DFT results

Vacancy-mediated Os diffusion in iridium (Fm-3m) (occupying the Ir lattice site, associated with a missing Ir atom) was studied in RPBE on r2SCAN geometries, where its m_Os at the TS equals 0.44 Bohr magnetons.